1. a bilayer of SnSSe (Se-Sn-S from the bottom) on SnSSe (S-Sn-Se from the bottom) midway between AbC AcB and AbC BaC stacking, sites lettered from the bottom, anions in capitals: rev-vdW-DF2 (remark: not checked against measurements; sensitive to the choice of valence shells) energy referenced to the AbC AcB stacking order 21.42 meV per unit cell, spacing of the atomic planes bounding the van der Waals gap 3.148 Å
2. 180°-rotated stack of monolayer CdCl2 on monolayer ZrSe2 with AbC CbA registry, anion positions in capital letters, lowest plane first, strained to remove the lattice mismatch: LDA (remark: not checked against measurements) energy referenced to the AbC AcB stacking order 55.89 meV per unit cell, spacing of the atomic planes bounding the van der Waals gap 3.544 Å, electrostatic potential offset between vacuum plateaus (top minus bottom) 109.6 mV
3. SnSSe monolayer (S-Sn-Se from the bottom) on SnSe2, the upper layer displaced by 5/6 of the long diagonal of the cell relative to AbC CbA stacking, ABC notation read from the bottom, anion planes capitalized, common strained lattice, AbC AcB reached at 1/3: r2SCAN+rVV10 (remark: not checked against measurements) energy referenced to the AbC AcB stacking order 54.31 meV per unit cell, spacing of the atomic planes bounding the van der Waals gap 3.526 Å, electrostatic potential offset between vacuum plateaus (top minus bottom) 284.8 mV
4. an antiparallel bilayer of MgI2 midway between AbC AcB and AbC BaC stacking, sites lettered from the bottom, anions in capitals: optB86b-vdW (remark: not checked against measurements; sensitive to the choice of valence shells) energy referenced to the AbC AcB stacking order 15.08 meV per unit cell, spacing of the atomic planes bounding the van der Waals gap 3.634 Å
5. two-layer SnSSe on SnS2 heterostructure in the AbC BaC stacking, with S-Sn-Se sequence from the bottom in the top layer, anion positions in capital letters, lowest plane first, strained to remove the lattice mismatch: LDA (remark: not checked against measurements) energy referenced to the AbC AcB stacking order -6.83 meV per unit cell, spacing of the atomic planes bounding the van der Waals gap 2.719 Å, electrostatic potential offset between vacuum plateaus (top minus bottom) 255.2 mV, wavenumber of the rigid-layer shear mode 23.2 1/cm, rigid-layer LBM frequency 33.8 1/cm
6. a bilayer of HfSSe (S-Hf-Se from the bottom) in AbC BaC stacking, sites lettered from the bottom, anions in capitals: LDA (remark: not checked against measurements) energy referenced to the AbC AcB stacking order -5.91 meV per unit cell, spacing of the atomic planes bounding the van der Waals gap 2.939 Å, electrostatic potential offset between vacuum plateaus (top minus bottom) -152.6 mV, wavenumber of the rigid-layer shear mode 12.8 1/cm, rigid-layer LBM frequency 30.9 1/cm
7. a bilayer of ZrSSe (Se-Zr-S from the bottom) on HfSe2 with its upper layer shifted 5/12 of the cell's long diagonal from AbC CbA stacking, sites lettered from the bottom, anions in capitals, strained to a common lattice, AbC AcB is at 1/3: r2SCAN+rVV10 (remark: not checked against measurements) energy referenced to the AbC AcB stacking order 7.31 meV per unit cell, spacing of the atomic planes bounding the van der Waals gap 3.235 Å, electrostatic potential offset between vacuum plateaus (top minus bottom) 88.7 mV
8. a bilayer of PtSSe (S-Pt-Se from the bottom) on SnS2 in AbC CbA stacking, sites lettered from the bottom, anions in capitals, strained to a common lattice: rev-vdW-DF2 (remark: not checked against measurements; sensitive to the choice of valence shells) energy referenced to the AbC AcB stacking order 83.62 meV per unit cell, spacing of the atomic planes bounding the van der Waals gap 3.582 Å
9. a bilayer of PtSSe (Se-Pt-S from the bottom) on ZrS2 with its upper layer shifted 7/12 of the cell's long diagonal from AbC CbA stacking, sites lettered from the bottom, anions in capitals, strained to a common lattice, AbC AcB is at 1/3: r2SCAN+rVV10 (remark: not checked against measurements) energy referenced to the AbC AcB stacking order 21.87 meV per unit cell, spacing of the atomic planes bounding the van der Waals gap 3.192 Å, electrostatic potential offset between vacuum plateaus (top minus bottom) -751.3 mV
10. two-layer PtSSe on PtSe2 heterostructure in the AbC BaC stacking, with Se-Pt-S sequence from the bottom in the top layer, anion positions in capital letters, lowest plane first, strained to remove the lattice mismatch: rev-vdW-DF2 (remark: not checked against measurements; sensitive to the choice of valence shells) energy referenced to the AbC AcB stacking order -2.26 meV per unit cell, spacing of the atomic planes bounding the van der Waals gap 2.864 Å
11. a bilayer of ZrSSe (S-Zr-Se from the bottom) midway between AbC AcB and AbC BaC stacking, sites lettered from the bottom, anions in capitals: r2SCAN+rVV10 (remark: not checked against measurements) energy referenced to the AbC AcB stacking order 11.20 meV per unit cell, spacing of the atomic planes bounding the van der Waals gap 3.211 Å, electrostatic potential offset between vacuum plateaus (top minus bottom) -131.5 mV
12. antiparallel bilayer of CdI2-type ZnBr2 on SnS2 midway between AbC AcB and AbC BaC stacking, anion positions in capital letters, lowest plane first, strained to remove the lattice mismatch: rev-vdW-DF2 (remark: not checked against measurements; sensitive to the choice of valence shells) energy referenced to the AbC AcB stacking order 14.42 meV per unit cell, spacing of the atomic planes bounding the van der Waals gap 3.246 Å